When Y substituting for Hf at the 180° domain wall on (010) in ferroelectric orthorhombic (Pca2_1) HfO<sub>2</sub> (tetragonal mode preserved across the wall, polar layers in registry, charge state -1, defect at (0, 0, 0) in the nonpolar parent cell, one defect per 53 Å² of wall, wall motion with O remaining inside its cation tetrahedron) is calculated with LDA on r²SCAN+rVV10 geometries (remark: not checked against measurements), the DW migration barrier, defect-free, same wall area is 0.191 eV.

We ran r²SCAN+rVV10 on Ca replacing Ba at the 180° (100) DW in tetragonal-phase BaTiO<sub>3</sub> (strained to match SrTiO<sub>3</sub> in a and b, defect carrying charge 0 at (0, 0, 0) in units of the non-polar parent's lattice vectors, sheet density of one defect per 65 Å² of wall, wall translated with a flat profile) (remark: not checked against measurements) and found that its DW migration barrier, defect-free, same wall area is 0.296 eV.

When a proton bound to O at the head-to-tail 90° domain wall on (101) in tetragonal PbTiO3 (q = +1, defect site (0.5, 0.5, 0) in the nonpolar parent cell, 89 Å² of wall per defect) is calculated with PBEsol on r²SCAN+rVV10 geometries (remark: not checked against measurements; a lower bound), the DW migration barrier, defect-free, same wall area is 0.047 eV.

We ran r²SCAN on r²SCAN+rVV10 geometries on wurtzite AlN with Ti replacing Al at the 180° domain wall on (21-30) (IDB* with kinks 2.5 u.c. apart, migration step = shift of the existing kinks, q = +1, A<sub>wall</sub> = 82 Å² per defect) (remark: not checked against measurements) and found that its DW migration barrier, defect-free, same wall area is 1.027 eV.

When wurtzite AlN with Li replacing Al at the 180° domain wall on (10-10) (IDB* boundary (zigzag), defect carrying charge -2, sheet density of one defect per 93 Å², wall translated with a flat profile) is calculated with r²SCAN on r²SCAN+rVV10 geometries (remark: not checked against measurements), the DW migration barrier, defect-free, same wall area is 3.110 eV.

When N in place of O at the 180° domain wall on (100) in polar orthorhombic (Pca21) HfO2 (with the tetragonal pattern reversed and the polar layers in register, charge -1, defect at (0.25, 0.25, 0.25) of the non-polar parent's cell, 4-fold O site, one defect per 51 Å² of wall, wall moving with oxygen crossing the cation plane) is calculated with r²SCAN on r²SCAN+rVV10 geometries (remark: not checked against measurements), the DW migration barrier, defect-free, same wall area is 0.090 eV.

We ran r²SCAN+rVV10 on Al substituting for Hf paired with an O vacancy at the 180° domain wall on (010) in polar orthorhombic (Pca2₁) HfO<sub>2</sub> (with the tetragonal pattern reversed and the polar layers in register, which is locally Pbca, charge +1, defect at (0, 0, 0) and (0.25, -0.25, -0.25) of the non-polar parent's cell, 3-fold O site, one defect per 53 Å² of wall, wall moving with oxygen staying in its cation tetrahedron) (remark: not checked against measurements) and found that its DW migration barrier, defect-free, same wall area is 2.124 eV.

We ran LDA on r²SCAN+rVV10 geometries on Sr substituting for Hf at the 180° domain wall on (010) in ferroelectric orthorhombic (Pca2_1) HfO<sub>2</sub> (tetragonal mode preserved across the wall, polar layers in registry, charge state -2, defect at (0, 0, 0) in the nonpolar parent cell, one defect per 53 Å² of wall, wall motion with O remaining inside its cation tetrahedron) (remark: not checked against measurements) and found that its DW migration barrier, defect-free, same wall area is 0.191 eV.

When an interstitial O at the 180° domain wall on (010) in polar orthorhombic (Pca21) HfO2 (with the tetragonal pattern kept and the polar layers in register, charge -2, defect at (0, 0, 0.5) of the non-polar parent's cell, one defect per 53 Å² of wall, wall moving with oxygen staying in its cation tetrahedron) is calculated with HSE06 on r²SCAN+rVV10 geometries (remark: not checked against measurements), the DW migration barrier, defect-free, same wall area is 0.254 eV.

When Si in place of Hf paired with a vacancy of O at the 180° domain wall on (010) in polar orthorhombic (Pca21) Hf0.5Zr0.5O2 (with the tetragonal pattern reversed and the polar layers in register, which is locally Pbca, cations ordered in planes that alternate along c, charge 0, defect at (0, 0, 0) and (0.25, -0.25, 0.25) of the non-polar parent's cell, 3-fold O site, one defect per 53 Å² of wall, wall moving with oxygen crossing the cation plane) is calculated with r²SCAN on r²SCAN+rVV10 geometries (remark: not checked against measurements), the DW migration barrier, defect-free, same wall area is 0.774 eV.

When a (100) 180° domain wall decorated with an oxygen vacancy in tetragonal PbTiO<sub>3</sub> (strained to match SrTiO<sub>3</sub> in a and b, defect carrying charge +2 at (0.5, 0, 0.5) in units of the non-polar parent's lattice vectors, sheet density of one defect per 65 Å² of wall, wall translated with a flat profile) is calculated with LDA on r²SCAN+rVV10 geometries (remark: not checked against measurements; may not be converged with the cell's length), the DW migration barrier, defect-free, same wall area is 0.360 eV.

When Y substituting for Hf at the 180° domain wall on (010) in ferroelectric orthorhombic (Pca2_1) Hf<sub>0.5</sub>Zr<sub>0.5</sub>O<sub>2</sub> (with the tetragonal pattern kept and the polar layers in register, cations ordered in planes that alternate along c, at +1% biaxial strain across the polar axis, charge -1, defect at (0, 0, 0) of the non-polar parent's cell, one defect per 53 Å² of wall, wall moving with oxygen staying in its cation tetrahedron) is calculated with PBEsol on r²SCAN+rVV10 geometries (remark: not checked against measurements), the DW migration barrier, defect-free, same wall area is 0.179 eV.

When a vacancy of Al at the 180° domain wall on (10-10) in wurtzite AlN (the zigzag inversion boundary IDB*, charge -3, one defect per 185 Å² of wall, wall moving held flat) is calculated with HSE06 on r²SCAN+rVV10 geometries (remark: not checked against measurements), the DW migration barrier, defect-free, same wall area is 5.947 eV.

When Al substituting for Hf paired with an O vacancy at the 180° domain wall on (100) in polar orthorhombic (Pca2₁) Hf<sub>0.5</sub>Zr<sub>0.5</sub>O<sub>2</sub> (tetragonal motif retained, polar layers lined up, [001] layered cation order, net defect charge +1 e, frac. coords (0, 0, 0) and (0.25, -0.25, -0.25) in the nonpolar parent, O site (CN 3), 51 Å² of DW per defect, DW migration via O displacement within its own cation tetrahedron) is calculated with PBEsol on r²SCAN+rVV10 geometries (remark: not checked against measurements; depends on the cell's width), the DW migration barrier, defect-free, same wall area is 0.294 eV.

We ran LDA on r²SCAN+rVV10 geometries on Ge in place of Al at the 180° domain wall on (21-30) in wurtzite AlN (an IDB* with a kink every 2½ cells, whose step moves those kinks, charge +1, one defect per 82 Å² of wall) (remark: not checked against measurements) and found that its DW migration barrier, defect-free, same wall area is 0.976 eV.

We ran r²SCAN on r²SCAN+rVV10 geometries on Nb-site W at the (11-20) 180° domain boundary in R3c LiNbO<sub>3</sub> (on the Y wall with the defect in charge state +1 at (0, 0, 0) of the paraelectric parent's rhombohedral cell, one defect every 82 Å² of wall) (remark: not checked against measurements) and found that its DW migration barrier, defect-free, same wall area is 0.214 eV.